Simulation summary

With r²SCAN, we obtain for the (112̄0) trigonal TiNb₃C₂Ge₂ surface (space group #156) (t_film = 4.7 Å) a work function Φ of 3.83 eV. With vdW-DF2, we obtain for the (112̄0) rhombohedral Al₄Ni₂RhIr surface (space group #166) (t_film = 10.4 Å) a work function Φ of 5.04 eV. With HSE, we obtain for the (112̄0) trigonal Ni₃Ti₂Si₄ surface (space group #164) (t_film = 5.7 Å) a work function Φ of 4.45 eV. Calculations on the (101̄1) rhombohedral Ni₃Rh₂ surface (space group #166) (t_film = 8.9 Å) with HSE (remark: doubtful: the run may have ended in a false, metastable or unconverged electronic or spin state) yield a work function Φ of 4.37 eV. With HSE03, we obtain for the (110) tetragonal NiPd₃PtFe₅ surface (space group #99) (t_film = 7.5 Å) a work function Φ of 4.46 eV. With GGA-PBEsol, we obtain for the (0001) hexagonal SnMn₃ surface (space group #194) (t_film = 4.2 Å) a work function Φ of 4.60 eV. Calculations on the (110) orthorhombic CuPdSr₂As₄ surface (space group #38) (t_film = 7.9 Å) with HSE yield a work function Φ of 3.80 eV. Calculations on the (001) orthorhombic AgY₂Se surface (space group #63) (t_film = 4.1 Å) with MS-PBEl yield a work function Φ of 3.07 eV. Calculations on the (101̄0) hexagonal SnNiPd surface (space group #189) (t_film = 18.4 Å) with r²SCAN yield a work function Φ of 4.68 eV. Calculations on a neutral I monovacancy (site 1 of 2) in a sheet of TaOI₂ (32 atoms per supercell) with HLE16 (remark: doubtful) yield a work function Φ of 5.42 eV. Calculations on the (100) surface of CoPtNi2 (space group I4/mmm) (3.6 Å film) with HSE yield a work function Φ of 4.59 eV. With r²SCAN, we obtain for the (112̄0) rhombohedral Ni₂PtSi₃ surface (space group #160) (t_film = 3.7 Å) (remark: doubtful: the cells may differ in a second way, such as a distortion that only some of them made, so their differences needn't come from the stated change) a work function Φ of 4.86 eV. Calculations on the (100) tetragonal InPtRh₂ surface (space group #139) (t_film = 4.0 Å) with r²SCAN yield a work function Φ of 4.77 eV. Calculations on the (101̄0) trigonal Y₂BaS₃ surface (space group #164) (t_film = 3.4 Å) with HSE yield a work function Φ of 3.70 eV. Calculations on the (001) cubic NpAs surface (space group #225) (t_film = 11.4 Å) with PBEsol+SOC yield a work function Φ of 3.78 eV. Calculations on the (100) tetragonal ZrSc₂YSb₂ surface (space group #107) (t_film = 8.3 Å) with DFT-LDA yield a work function Φ of 3.67 eV.